Computed values

HSE06 ΔSCF on HSE06+D3(BJ) geometries run on h-BN on monolayer WSe2, mean line of the regular N atoms inside the h-BN in a stack (remark: one small model of the interface) finished: core-level N 1s binding energy (from the valence band maximum of monolayer WSe2, calibrated to one measured line) = 397.33 eV
r²SCAN + Landauer transport run on asymmetric 40.5° grain boundary (5 -14 3)/(-5 -13 6) (Σ23) in fcc Ir (remark: this method missed its lab check) finished: resistance–area product (RA) = 0.678 fΩ m², mean probability of electron backscattering into the (5 -14 3) grain for incidence from that grain = 58.3 %, mean probability of electron backscattering into the (-5 -13 6) grain for incidence from that grain = 57.6 %, G/A (Landauer) = 0.8550 ×10¹⁵ S/m²
RPBE//rev-vdW-DF2 run on surface reaction SiH₄* → SiH₃* + H* over Rh(111) in the presence of 1.9 adsorbed acac groups per nm², 1.57 nm² cell, acac: acetylacetonate (remark: not checked against measurements; an adsorbed state may be short-lived; it may split as it lands) finished: reaction energy for separately adsorbed reactants and products = -1.75 eV
harmonic transition-state theory on r²SCAN+rVV10//rev-vdW-DF2 run on MoNI₃* decomposition to MoNI₂* + I* over Mo/N-terminated β-Mo₂N(001) (remark: the same calculation in rev-vdW-DF2 missed its lab check on barriers; the program warned about an electronic state) finished: log10 of the forward rate constant in s⁻¹ at 200 °C = 11.9, log10 of the forward rate constant in s⁻¹ at 300 °C = 12.0, log10 of the forward rate constant in s⁻¹ at 400 °C = 12.0, log10 of the reverse rate constant in s⁻¹ at 300 °C, per site at unit coverages = 7.5
B2GP-PLYP-D3(BJ)//ωB97X-D3(BJ) run on gaseous C7F8, name: octafluorotoluene (remark: not checked against measurements) finished: vertical detachment energy of the anion = 1.89 eV
scalar-relativistic PBE0 run on neutral N atom interacting with a neutral Fe atom in vacuum, lowest state found, impact parameter b = 0, vs. E_cm (remark: not checked against measurements) finished: turning-point distance for a collision energy of 1 eV = 1.240 Å, turning-point distance for a collision energy of 3 eV = 1.175 Å, turning-point distance for a collision energy of 10 eV = 1.050 Å, turning-point distance for a collision energy of 30 eV = 0.891 Å, turning-point distance for a collision energy of 100 eV = 0.701 Å, turning-point distance for a collision energy of 300 eV = 0.537 Å
r²SCAN+rVV10 with PBEsol's Born charges and ε∞ run on perovskite SrTiO3 with 1 La for Sr and 1 Al for Ti in 4 formula units, lowest arrangement found, (001) film at +3% biaxial strain, space group P1, pseudocubic axes a ≤ b, single domain at 0 K and fixed strain (remark: this method missed its lab check; for one orientation of the dopants; the cell is polar, so this may be a frozen ferroelectric's response; omits the quantum motion that keeps real SrTiO3 non-polar) finished: secant permittivity along the film normal between ±1 MV/cm = 44.2, induced OOP polarization at 1 MV/cm (dielectrically stiffer sense) = 3.80 μC/cm², stored energy density U (E = 1 MV/cm, out of plane, stiffer polarity) = 1.89 J/cm³
PBEsol ΔSCF on r²SCAN+rVV10 geometries run on hydroxylated wurtzite ZnO(0001) (5.6 bridging OH/nm²), In atom (in C2H6In; bonded to 2 C, and to 2 O of the surface) of the adsorbed product of the step O-H* + InMe3 → O-InMe2* + CH4, surface concentration Γ = 0.92 nm⁻² (remark: not checked against measurements; the slab has an unscreened polarization field; the product may have lower forms) finished: In 3d5/2 binding energy shift relative to In bonded to 3 C in gas-phase trimethylindium = -3.17 eV
r2SCAN run on the (10-15)[1-210] symmetric tilt grain boundary in hcp Hf (remark: not checked against measurements) finished: energy per unit area to cleave the defect-free crystal along the boundary planes = 4.11 J m-2
rev-vdW-DF2 run on loss of one H atom from adsorbed CH₃CHCH to the surface, forming CH₂CHCH* and H*, on Si-terminated MoSi₂(112) in the tetragonal phase (remark: not checked against measurements) finished: reaction energy for separately adsorbed reactants and products = -0.37 eV
transition-state theory on r²SCAN+rVV10 run on amorphous Si₃N₄ with 4.3 NH₂ and 4.3 NH per 100 Å² of surface, reaction [C5H9O2]* + MoO2Cl2 → Cl* + [C5H9O2]MoO2Cl at a full inhibitor layer of pivalic acid (bound by tBuCOOH + NH2* → C5H9O2* + NH3; 3.4 per nm²), 1.16 nm² supercell, gas pressure 10 Pa (remark: not checked against measurements; a higher saddle may lie on the way; an unconfirmed saddle; its edge-sharing tetrahedra may be unusually reactive; one patch of a glass that a learned potential made; the by-product is still bonded; the slab has a lower form; with estimated vibrations) finished: lg(k_rev/s⁻¹), T = 400 °C = 6.1
PBEsol (partly with r²SCAN force constants) + T-matrix and Boltzmann transport run on diamond cubic Si in Fd-3m, Te on Si's site, charge +1, 1 unpaired electron, no free-carrier scattering, 1e20 defects/cm³ (remark: the same calculation in r2SCAN missed its lab check on dopants that give free carriers; leaves out scattering by the defect's spin or reorientation; from a small supercell, whose images affect the defect strongly; sensitive to a small gap between the defect's levels) finished: ⟨τ_ph-def⁻¹⟩ at 1 THz = 0.80 ns⁻¹, ⟨τ_ph-def⁻¹⟩ at 1.5 THz = 8.2 ns⁻¹, ⟨τ_ph-def⁻¹⟩ at 2 THz = 220 ns⁻¹, ⟨τ_ph-def⁻¹⟩ at 3 THz = 81 ns⁻¹, ⟨τ_ph-def⁻¹⟩ at 4 THz = 83 ns⁻¹, ⟨τ_ph-def⁻¹⟩ at 6 THz = 93 ns⁻¹